the gas-phase dissociation GeH3Br⁺ → GeH3 + Br⁺; ωB97M-V//ωB97X-D3(BJ) (remark: not checked against measurements); ΔE_diss(0 K) 4.98 eV
H₃PO₄-mediated splitting of the Sn–O bond in the Sn(OH)₃-OSi(OH)₃ cluster model of tin silicate in aqueous media, 3 additional explicit H₂O, etchant at 1 mol L⁻¹, path starting with binding of the new group at the metal center; r²SCAN-D4/SMD//B3LYP-D4 (remark: this method missed its lab check; includes the metal's uptake of water; the metal may hold too few waters; forms with a further bridge, which can be much lower, were left out); Gibbs energy change ΔG for forming the prereaction complex from the separated reactants at 25 °C -36.0 kJ/mol; Gibbs free energy change at 25 °C from the separated reactants to transition state 1 (Sn-O bond-forming step) -15.9 kJ/mol; ΔG(INT1) at 25 °C relative to separated reactants (scissile bond intact, incoming non-water ligand coordinated to the metal) -81.3 kJ/mol; TS2 free energy vs. free reactants (2 H transfers, 25 °C) -60.1 kJ/mol; G_rel of intermediate 2 after coordination of a new non-water ligand to the metal and before bond cleavage (25 °C, reference: separated reactants) -59.0 kJ/mol; product-complex free energy at 25 °C, referenced to the free reactants -63.7 kJ/mol
elemental silicon (Si), substitutional Cl impurity (Cl_{Si}), lowest-energy configuration for each charge state; DD-r²SCAN; V_rel (q = 0) 12.5 Å3; lowest (most negative or least positive) strain derivative of the formation energy among defect orientations, (001) biaxial tension, q = 0 -98 meV/%; max. slope of formation energy vs. (001) biaxial tensile strain across orientational variants of the defect, charge 0 -96 meV/%; strain sensitivity of the defect formation energy under [110] uniaxial tensile stress, signed minimum over orientations (q = 0) -64 meV/%; rate of change of the formation energy with uniaxial-stress tensile strain along [110], q = 0, highest value over orientations -28 meV/%
amorphous Si3N4 with 4.3 NH2 and 4.3 NH per nm², reaction RuO4 → RuO4* (in which the surface's Si-N bond parts) at a full inhibitor layer of butylamine (bound by BuNH2 → C4H11N*; 1.7 per nm²), 1.16 nm² cell, gas at 10 Pa; transition-state theory on rev-vdW-DF2//r²SCAN+rVV10 (remark: not checked against measurements; from a constrained structure, not a true saddle; its edge-sharing tetrahedra may be unusually reactive; one patch of a glass that a learned potential made; the adsorbed precursor is ionized, so this holds only at about one per cell; the slab has a lower form; with estimated vibrations); log10 of the rate constant from the adsorbed state in s⁻¹ at 250 °C -28.4
corundum (aluminium oxide), O self-interstitial (Oᵢ), charge -1, spin 1/2, about C2 symmetry, nucleus: Al with 6 O at 1.86 to 2.03 Å, 2.48 Å from the atom with the most spin, mean of 2 alike; r²SCAN on HSE06 geometries (remark: this charge is never the stable one; the isotropic part lacks core polarization); isotropic ²⁷Al HFCC -6.60 MHz; ²⁷Al anisotropic hyperfine constant b (A∥ = a + 2b) 0.75 MHz
tantalum disilicide (TaSi₂) (P6₂22), Si antisite on the Ta site (Si_{Ta}); PBEsol + dilute-defect thermodynamics (remark: not checked against measurements); apparent defect formation energy at 300 °C, stoichiometric composition 3.24 eV; Arrhenius formation energy at 300 °C in Si-rich material (0.2 at.% excess Si) 0.06 eV; Arrhenius formation energy at 300 °C in Ta-rich material (0.2 at.% excess Ta) 6.44 eV
AlMe2Cl adsorbed on bare cubic TaN(100), distorted, 0.65 intact molecules per nm²; r²SCAN+rVV10 (remark: this method missed its lab check; the thin slab distorts; the surface is metastable, as it has a lower form); binding energy relative to ½ (Me2AlCl)2 in the gas phase (negative = more stable than the free molecule) -2.08 eV
titanium(III) nitride (TiN) (Fm3̄m), vacancy-mediated Pt diffusion, on the N sublattice, in a pair with one N vacancy; RPBE on r²SCAN geometries (remark: not checked against measurements); solute–vacancy binding energy (positive = attractive) 0.05 eV
Mo(110) (clean surface), full inhibitor layer of butylamine (bound by BuNH2 → C4H10N* + ½ H2), 1.54 nm² supercell, coverage of 5.9 molecules/nm²; rev-vdW-DF2//r²SCAN+rVV10 (remark: r2SCAN+rVV10 missed its lab check on layers' densities and losses); average ΔE of reaction per molecule -1.46 eV; reaction energy of re-inserting the least stable molecule into the layer -1.16 eV
gaseous TeH(SH), name: hydrido(sulfanyl)tellurium; ωB97X-D3(BJ); ZPE 0.446 eV
Cu(111) (clean surface), reaction Ru(tmm)(CO)3 → Ru(tmm)(CO)2* + CO* (Ru(tmm)(CO)3 = tricarbonyl(trimethylenemethane)ruthenium) at a full inhibitor layer of butylamine (bound by BuNH2 → C4H10N* + ½ H2; 6.1 per nm²), less one molecule per cell,, 1.48 nm² of surface per supercell; optB88-vdW//r²SCAN+rVV10 (remark: not checked against measurements); ΔEr for forming the adsorbed products from the non-interacting reactants 2.42 eV
dissociation of aqueous [ZrCl₂(OH)₂(H₂O)₂] into H⁺ and [ZrCl₂(OH)₃(H₂O)]⁻; DLPNO-CCSD(T)/CBS//B3LYP-D4 plus ωB97M-V/SMD solvation with no outer waters and a literature proton hydration energy (remark: the same calculation in ωB97M-V/SMD missed its lab check; the method's mean absolute error on like measurements is 4.4 log units); acid dissociation exponent at 25 °C 5.9
an O vacancy near the interface of Si4O5N2 on Si(001), 2.8 Å into the amorphous Si4O5N2 from interface 1, at a site bonded to 2 Si; HSE (remark: one site in one model; one charge is only metastable; this method missed its lab check; includes rebonding); total mass-weighted displacement, +2/+1 5.9 amu^½ Å
the aqueous cleavage of the Si-O bond of Si(OH)2-O in the ring Si(OH)2O(SiH2O) (a cluster model of strained SiO2) by acid hydrolysis with H3O⁺, 3 further explicit waters, etchant at 1 mol/L, associative path; ωB97M-V/SMD//B3LYP-D4 (remark: this method missed its lab check; the change with temperature is unreliable; probably too high, as the hydronium must stay beside the bond); Gibbs free energy barrier at 80 °C (largest rise from the reactants or any preceding minimum) 61.7 kJ/mol; log10 k (Eyring, per bond, k in s⁻¹, 80 °C, 1 M etchant) 3.7; Gibbs free energy barrier at 160 °C (largest rise from the reactants or any preceding minimum) 78.8 kJ/mol; log10 k (Eyring, per bond, k in s⁻¹, 160 °C, 1 M etchant) 3.5
amorphous HfO₂ with 6.7 OH/nm², reaction O-H* + HfCpCl3 → O-HfCl3* + CpH (HfCpCl3 = trichloro(cyclopentadienyl)hafnium) at a full inhibitor layer of (dimethylamino)trimethylsilane (bound by SiMe3(NMe2) + H* → SiC3H9* + C2H7N; 2.5 per nm²), A = 1.19 nm², P = 10 Pa; transition-state theory on rev-vdW-DF2//r²SCAN+rVV10 (remark: not checked against measurements; one patch of a glass that a learned potential made; with estimated vibrations); log10(net TOF / s⁻¹) at 150 °C, without competing reactions -15.5; log10(net TOF / s⁻¹) at 250 °C, without competing reactions -12.9; log10(net TOF / s⁻¹) at 350 °C, without competing reactions -11.2
the aqueous cleavage of the Ge-O bond of GeH3-OH by HF with H3O⁺, 3 further explicit waters, etchant at 1 mol/L, its parts already together, associative path; ωB97M-V/C-PCM//B3LYP-D4 (remark: this method missed its lab check; rough, as its top isn't a saddle); Gibbs free energy barrier at 25 °C (largest rise from the reactants or any preceding minimum) 20.0 kJ/mol; log10 k (Eyring, per bond, k in s⁻¹, 25 °C, 1 M preassociated etchant) 9.3